Simulation summary

r2SCAN with independent particles and HSE06's gap, at 546 nm predicts that Ca(N<sub>3</sub>)<sub>2</sub> (Ccce) (gap: HSE06, wavelength: 546, thickness: 500) has a sub-direct-gap refractive index n(546 nm) of 1.97 and an optical birefringence at λ = 546 nm (provided ħω is below the direct bandgap) of 1.019.